Calculated properties

## Ir(111), with a quarter layer of O in fcc hollows (2×2), surface Ir atom (bonded to O and 9 Ir, and to Br of the adsorbate; 1.1 Å below the adsorbate-free surface's top heavy atom) beside intact adsorbed SiBr4, coverage 0.98 per nm²
r²SCAN on r²SCAN+rVV10 geometries results
remark: at best metastable, as a reacted form is lower
Bader atomic charge q(Ir) in the electronic ground state: 0.30 e
final-state Bader charge of Ir, including the core-hole charge: 0.13 e